{"compound": "oxygen vacancy (V_O) in the vicinity of the SiO2/Si(110) interface", "system": "at a depth of 3.5 Å in amorphous SiO2 from interface 1, 2-fold coordinated by Si", "method": "HISS", "remark": "one site in one model; shallow levels aren't counted", "thermodynamically stable charge state across the entire band gap of Si [e]": 0.00}